Q: What does r²SCAN-D4//ωB97X-D3(BJ) give for the gas-phase dissociative electron attachment e⁻ + SiH(OEt)2 → SiH(OEt) + OEt⁻ (remark: not checked against measurements)?
A: The minimum energy thermochemically required for the reaction at 0 K is 1.89 eV.

Task: estimate the r²SCAN-D4//ωB97X-D3(BJ) result for gas-phase WOCl₄⁺ production via e⁻ + WOCl₄(AsH₃) → WOCl₄⁺ + AsH₃ + 2e⁻ (remark: not checked against measurements).
Answer: minimum energy thermochemically required for the reaction at 0 K 10.48 eV